First-principles data

When Bi2AsN in P4/mmm is calculated with PET-OMat-S (machine-learned potential), the ΔEf is 0.70 eV atom⁻¹.
We ran r2SCAN meta-GGA on ZrGaAl in Pmma and found that its ΔEf is -0.52 eV atom⁻¹.
When YZrPSe in R3m is calculated with HSE06 hybrid DFT (remark: doubtful: it includes the strain energy of another functional's geometry), the ΔEf is -1.73 eV atom⁻¹.
When KGaSe2 in C2/c is calculated with WC, the ΔEf is -0.91 eV atom⁻¹.
We ran WC on Li6AgAuO2 in P-6m2 (remark: doubtful: it includes the strain energy of another functional's geometry) and found that its ΔEf is -0.94 eV atom⁻¹.
When Pb3Se4 in C2/m is calculated with HSE06 hybrid DFT, the ΔEf is -0.33 eV atom⁻¹.
We ran r2SCAN+SOC on Hg4S3Se in I4/mmm and found that its ΔEf is -0.09 eV atom⁻¹.
When Ag2CdZn3Ga2S8 in P1 is calculated with mBEEF (remark: doubtful: it includes the strain energy of another functional's geometry), the ΔEf is -0.72 eV atom⁻¹.
When Mg3Cu2Zn in Cmmm is calculated with AM05 (remark: doubtful: it includes the strain energy of another functional's geometry), the ΔEf is -0.05 eV atom⁻¹.
We ran DFT (PBEsol) on Na2MnSnSTe3 in Cm and found that its ΔEf is -0.44 eV atom⁻¹.
When Sr2TiSnO6 in C2/m is calculated with DFT (PBEsol), the ΔEf is -2.78 eV atom⁻¹.
When CaCuP in P6_3/mmc is calculated with MACE-MPA-0 (machine-learned potential), the ΔEf is -0.88 eV atom⁻¹.
When BaSrLa2I10 in C2 is calculated with AM05, the ΔEf is -1.82 eV atom⁻¹.
We ran DFT-LDA on La4Ga2O in I4/mmm (remark: doubtful: it includes the strain energy of another functional's geometry) and found that its ΔEf is -1.14 eV atom⁻¹.
We ran PET-OMAD-S (machine-learned potential) on KSnSb in P3m1 and found that its ΔEf is -0.33 eV atom⁻¹.
We ran DFT-LDA on WMoRhCu in Pmmm and found that its ΔEf is 0.09 eV atom⁻¹.